First-principles data

CsLiSe (P4/nmm) by r²SCAN+rVV10 -> density-of-states mass of conduction electrons 1.7 m₀, effective density of states at the conduction band edge at 300 K 5.8e+19 cm^-3, energy separation between the two lowest conduction bands 0.45 eV, hole effective mass m$_h$* 1.4 m₀, valence band DOS mass 2.7 m₀, N$_v$ at 300 K 1.1e+20 cm^-3
Ba$_3$SeF$_3$ (R$\bar{3}$) by r²SCAN+rVV10 -> density-of-states mass of conduction electrons 2.5 m₀, effective density of states at the conduction band edge at 300 K 1e+20 cm^-3, energy separation between the two lowest conduction bands 0.16 eV, hole effective mass m$_h$* 3.7 m₀, valence band DOS mass 9.8 m₀, N$_v$ at 300 K 7.7e+20 cm^-3